orthorhombic NH₄B₃H₈ (space group Cmcm) / r²SCAN+rVV10 / energy separation between the two highest valence bands: 0.00 eV